Computed values

the hafnium ruthenium antimonide Hf5Ru6Sb in Immm, No. 71 was studied in r2SCAN, where its average interband contribution to Im(ε) in the 800–2500 nm range equals 18.
C8H12BClN4Se2Zn in P-1, No. 2 was studied in r²SCAN+rVV10, where its energy above the convex hull equals 253 meV atom⁻¹, its atomisation energy per atom equals 4.44 eV atom⁻¹ and its density ρ equals 2.26 g/cm3.
Within r2SCAN, Zr2AuGa2 in P4/mbm is found to have a shear modulus of 86.0 GPa, a Young's modulus of 213 GPa, a Poisson's ratio of 0.24, a density ρ of 9.37 g/cm3, a bulk modulus of 135 GPa and a universal elastic anisotropy index of 0.29.
NdCrAsO in P4/nmm was studied in r2SCAN, where its reflectance trough wavelength equals 560 nm and its reflectance at the dip minimum equals 23 %.
Ni9Pt2Cu intermetallic in P4/mmm, No. 123 was studied in r2SCAN, where its D(E_F) equals 1.10 per eV per atom.
Within r2SCAN, MgPd4Cu3 intermetallic in P4/mmm, No. 123 is found to have an electric field gradient V_zz at Mg of -0.08 ×10²¹ V/m², a η_Q(Mg) of 0.00, a magnitude of e²qQ/h at the Mg site of 0.383 MHz, a position of the highest-frequency peak in the magnesium NQR spectrum of 0.115 MHz, an electric field gradient V_zz at Pd of -1.78 ×10²¹ V/m² and a η_Q(Pd) of 0.71.
the strontium ruthenium fluoride SrRuF6 in P-1, No. 2 was studied in r2SCAN, where its m_e* at 11° from the ab-plane normal equals 21 m₀ and its electron effective mass m_e* (7° off the b-axis) equals 33 m₀.
Within r²SCAN shifted to the HSE06 gap, PuO(OH) in P2_1/m, No. 11 is found to have a refractive index extrapolated to infinite wavelength of 2.02, an electronic part of the relative permittivity (ε_el) of 4.09, an optical constant n at 589 nm of 2.09, a long-wavelength Δn of 0.101, a birefringence at 589 nm of 0.136 and a ν_d of 15.
Sc6GaBi2 intermetallic in P-62m, No. 189 was studied in r2SCAN, where its ε_2^inter(3 eV) equals 11 and its ε_2^inter(5 eV) equals 8.4.
Ba2OAtF in C2/m, No. 12 was studied in r²SCAN+SOC, where its VB spin splitting equals 0.00 meV, its linear-in-k valence-band spin-splitting parameter equals 0.00 eV Å, its spin splitting Δ_CB equals 0.00 meV and its spin-splitting coefficient α_CB equals 0.00 eV Å.
Mg2Zn4Ga3 in P-1 was studied in r2SCAN, where its elastic stiffness constant C24 equals 2.7 GPa, its elastic stiffness constant C25 equals 0.5 GPa, its elastic stiffness constant C26 equals 0.2 GPa, its elastic stiffness constant C34 equals 9.2 GPa, its elastic stiffness constant C35 equals -0.2 GPa and its elastic stiffness constant C36 equals 0.1 GPa.
Li4CrU3S8 in C2/m was studied in r2SCAN, where its Cr 3d PDOS at E_F (states/eV/Cr atom) equals 0.053, its U 6d PDOS at E_F (states/eV/U atom) equals 0.16, its U 5f PDOS at E_F (states/eV/U atom) equals 0.68 and its S 3p PDOS at E_F (states/eV/S atom) equals 0.048.
LaAg2Al4 intermetallic in Cmmm, No. 65 was studied in r2SCAN, where its 3p-projected electron count per Al site in the occupied bands equals 2.2 and its Al 3p-band center vs. E_F (occupied states) equals -3.67 eV.
YScRuPt intermetallic in F-43m, No. 216 was studied in r2SCAN, where its volume-normalised absorption cross-section of a small spherical particle in water over 400–700 nm equals 21 μm²/μm³ and its volume-normalised absorption cross-section of a small spherical particle in water over 700–1350 nm equals 5.3 μm²/μm³.
Within r2SCAN, Ta4Mn3Ru intermetallic in Pmmm, No. 47 is found to have a distance between the nearest tantalum and manganese atoms of 2.59 Å and a distance between the nearest tantalum and ruthenium atoms of 2.67 Å.
ScZr7 in Fm-3m was studied in r2SCAN, where its reflectance trough wavelength equals 460 nm and its reflectance at the dip minimum equals 50 %.